DFT results

formula & space group & case & functional & remark & substitution energy [eV] \\
\hline
tetragonal Co2YZr & No. 123 & hafnium dopant on a zirconium site (Hf_Zr), 1 out of 8 & PBEsol & - & -0.14 \\
PtSSe3Zr & - & tin dopant on a zirconium site (Sn_Zr) in a sheet, 1 out of 6 & HSE06 & doubtful: it includes the strain energy of another functional's geometry & 3.38 \\
monoclinic AlH6IO4 & No. 15 & silicon dopant on an aluminum site (Si_Al), 1 out of 4 & r²SCAN & - & 5.08 \\
orthorhombic Ca2Pd2Si & No. 43 & scandium dopant on a calcium site (Sc_Ca), 1 out of 12 & SevenNet-0 (machine-learned potential) & - & 0.05 \\
stannite CdCu2SnTe4 & - & selenium dopant on a cadmium site (Se_Cd), 1 out of 4 & r²SCAN+SOC & doubtful: it includes the strain energy of another functional's geometry & 2.15 \\
monoclinic AgCu2 & No. 8 & cobalt dopant on a copper site (Co_Cu) (site 3 of 6), 1 out of 24 & vdW-DF2 & doubtful: it includes the strain energy of another functional's geometry & 0.56 \\
Cu3AsS4 & Pmn21 & Sb substituting for S (site 2 of 3), 1 in 16 & SCAN+rVV10 & doubtful: it includes the strain energy of another functional's geometry & 1.80 \\
hexagonal In2PdPtTi2 & No. 187 & lead dopant on an indium site (Pb_In) (next to 3 Pd, 2 Pt and 6 Ti), 1 out of 12 & PBEsol & doubtful & 0.75 \\
tetragonal MnNb2Pd & No. 123 & copper dopant on a palladium site (Cu_Pd), 1 out of 8 & r²SCAN & - & 1.08 \\
trigonal AsHfMo & No. 157 & tin dopant on an arsenic site (Sn_As) (9-fold site), 1 out of 9 & PBEsol & - & 1.82 \\
orthorhombic ordered Sn0.5Si0.5O2 & No. 65 & germanium dopant on a silicon site (Ge_Si), 1 out of 4 & r²SCAN & - & 2.71 \\
monoclinic Hf2N6Ti3V & No. 6 & oxygen dopant on a nitrogen site (O_N) (next to 2 Hf, 2 Ti and 2 V), 1 out of 12 & PBEsol & doubtful & -1.63 \\